First-principles data

ωB97M-V//r2SCAN+rVV10 run on β-Si₃N₄(0001) slab carrying 6.0 OH and 6.0 NH surface groups per nm², reaction AcOH → OAc* + H* (by O-H scission, opening one of the surface's Si-N bonds; AcOH = acetic acid), 1.50 nm² cell (remark: r2SCAN+rVV10 missed its lab check on barriers; a higher saddle may lie on the way; a lower path may exist; the slab has a lower form) finished: activation barrier relative to the adsorbed state = 1.87 eV, ΔETS (vs. separated reactants) = 1.06 eV
rev-vdW-DF2//r2SCAN+rVV10 run on amorphous SiO₂ film surface with an areal OH density of 4.1/nm², reaction O-H* + Ru(acac)2(CO)2 → O-Ru(acac)(CO)2* + Hacac (Ru(acac)2(CO)2 = bis(acetylacetonato)dicarbonylruthenium) at a full inhibitor layer of acetic acid (bound by AcOH + OH* → C2H3O2* + H2O; 3.4 per nm²), 1.45 nm² cell (remark: not checked against measurements; crowded by its periodic images; from a constrained structure, not a true saddle; one patch of a glass that a learned potential made; other bonds change too; the slab has a lower form) finished: activation barrier relative to the adsorbed state = 2.27 eV